{"compound": "trigonal indium(II) sulfide", "space_group": "P-3m1", "method": "r²SCAN+rVV10", "formation energy [eV/atom]": -0.69, "expt.": "InS (Pnnm): formation enthalpy = -138.1 kJ/mol, or -0.7157 eV/atom (298.15 K)"}
{"compound": "rhombohedral PbSn2As2", "space_group": "R-3m", "method": "vdW-DF3-opt2", "formation energy [eV/atom]": -0.09}
{"compound": "trigonal discandium carbide", "space_group": "P-3m1", "method": "HSE06+D3", "formation energy [eV/atom]": -0.54}
{"compound": "SrCaGa4I8", "space_group": "I-4", "method": "r2SCAN", "formation energy [eV/atom]": -0.94}
{"compound": "Pt4Ge3Sb2Te3", "space_group": "P1", "method": "r²SCAN+rVV10", "formation energy [eV/atom]": -0.49}
{"compound": "theta-aluminium oxide", "method": "HSE06", "formation energy [eV/atom]": -3.13, "expt.": "Al2O3 (corundum (α), R-3c): formation enthalpy = -399.09 kcal/mol (298 K)"}
{"compound": "Co2Ni", "space_group": "Pnma", "method": "r2SCAN", "formation energy [eV/atom]": 0.00}
{"compound": "MgNi2Sb", "space_group": "Fm-3m", "method": "r2SCAN", "formation energy [eV/atom]": -0.20}
{"compound": "CsBaSr2", "space_group": "Fm-3m", "method": "r²SCAN+rVV10", "formation energy [eV/atom]": 0.18}
{"compound": "beta-magnesium silver antimonide", "method": "r2SCAN", "formation energy [eV/atom]": -0.24}
{"compound": "tetragonal Y5SnS4", "space_group": "I4/m", "method": "r²SCAN+rVV10", "formation energy [eV/atom]": -2.00}
{"compound": "SiBCP", "space_group": "R3m", "method": "r2SCAN", "formation energy [eV/atom]": -0.28}
{"compound": "rhombohedral Ba2La2MgTi3O12", "space_group": "R-3m", "method": "r2SCAN", "formation energy [eV/atom]": -3.46}
{"compound": "rutile nickel difluoride", "method": "r²SCAN+U", "formation energy [eV/atom]": -2.31, "expt.": "formation enthalpy = -157.2 kcal/mol (298 K)"}
{"compound": "trigonal Lu3C2", "space_group": "P-3m1", "method": "r²SCAN+D4", "formation energy [eV/atom]": -0.52}
{"compound": "cubic KBa3VSb4", "space_group": "P-43n", "method": "r2SCAN", "formation energy [eV/atom]": -0.89}
{"compound": "In7AlP8", "space_group": "F-43m", "method": "r²SCAN+rVV10", "formation energy [eV/atom]": -0.39}
{"compound": "orthorhombic CaHgTi2O6", "space_group": "Ama2", "method": "r²SCANh", "formation energy [eV/atom]": -2.80}
{"compound": "rhombohedral magnesium silicofluoride", "space_group": "R-3", "method": "r2SCAN", "formation energy [eV/atom]": -3.61}
{"compound": "Zr10Co5Ir4CuSn2Bi8", "space_group": "P-4", "method": "r2SCAN", "formation energy [eV/atom]": -0.57}
{"compound": "Ba2La2TiNb2O12", "space_group": "R-3", "method": "r2SCAN", "formation energy [eV/atom]": -3.41}
{"compound": "Os5PtB4", "space_group": "P-6m2", "method": "r2SCAN", "formation energy [eV/atom]": -0.16}
{"compound": "trigonal silver(I) telluride", "space_group": "P-3m1", "method": "rev-vdW-DF2", "formation energy [eV/atom]": 0.13, "expt.": "Ag2Te (P21/c): formation enthalpy = -36 kJ/mol (298.15 K)"}
{"compound": "orthorhombic PbSnS2", "space_group": "Pmn21", "method": "r²SCAN+rVV10", "formation energy [eV/atom]": -0.58}
{"compound": "orthorhombic ordered In0.5Ga0.5N", "space_group": "Pmc21", "method": "r²SCAN+rVV10", "formation energy [eV/atom]": -0.40}
{"compound": "tetragonal AgZn3", "space_group": "P-4m2", "method": "r2SCAN", "formation energy [eV/atom]": -0.02, "expt.": "AgZn3 (P63/mmc): formation enthalpy = -0.0564 eV/atom (298 K)"}
{"compound": "cubic ScTiV2", "space_group": "Fm-3m", "method": "PBEsol", "formation energy [eV/atom]": 0.23}
{"compound": "IrGaSi", "space_group": "Cmce", "method": "r2SCAN", "formation energy [eV/atom]": -0.58}
{"compound": "triclinic Cs6Ta5ReOCl4F30", "space_group": "P1", "method": "r²SCAN+rVV10", "formation energy [eV/atom]": -3.24}
{"compound": "WMo2O6", "space_group": "P42nm", "method": "r²SCAN+U", "formation energy [eV/atom]": -2.08}
{"compound": "Mo3Si4O8S6", "space_group": "P-62m", "method": "r²SCAN+rVV10", "formation energy [eV/atom]": -2.13}
{"compound": "cubic Pa3Rh3Sb4", "space_group": "I-43d", "method": "r2SCAN", "formation energy [eV/atom]": -0.94}